{"compound": "HgS", "space_group": "I4/mmm", "method": "DFT (LDA)", "electronic density of states near the Fermi level (within about 0.4 eV) [states/eV per atom]": 0.385}
{"compound": "TaNbN2", "space_group": "C2/m", "system": "+1.5% shear strain between [001] and [010]", "method": "DFT-r2SCAN", "electronic density of states near the Fermi level (within about 0.2 eV) [states/eV per atom]": 0.300, "E_strained − E_unstrained [meV/atom]": 1.210, "shear stress τ [GPa]": 2.377}
{"compound": "ZnBi2Te4", "system": "2D slab, +3.6% biaxial strain in its plane", "method": "DFT-PBE", "EA [eV]": 4.81}
{"compound": "InScN2", "space_group": "R3m", "method": "DFT (LDA)", "volume per atom [Å^3/atom]": 14.5}
{"compound": "Ca3BiPO8", "space_group": "R3m", "method": "DFT-PBEsol", "formation enthalpy [eV atom⁻¹]": -2.29}
{"compound": "FeSi-type OsSi", "space_group": "P213", "method": "DFT-r2SCAN", "calculated smallest valence-to-conduction band gap at the same k-point [eV]": 0.706, "measured": "band gap = 0.34 eV (cubic FeSi type, 300 K)"}
{"compound": "LiPF6", "space_group": "R-3", "method": "GW (G0W0 from PBE)", "calculated bandgap energy [eV]": 12.99}
{"compound": "InAlO3", "space_group": "P63/mmc", "system": "at 1.5 GPa", "method": "rSCAN", "directionally averaged hole effective mass (harmonic mean) [m0]": 1.489}